First-principles data

formula  symmetry  functional  remark  result
La₂TiScO₆  P4/mmm, tetragonal  PET-OMat-S (machine-learned potential)  without LO-TO splitting  top zone-centre optical mode 707 cm-1
CsCoTiF₇  Cmcm, orthorhombic  PBE+U  -  a-axis length 6.318 Å; unit-cell parameter b 12.46 Å; c-axis length 8.081 Å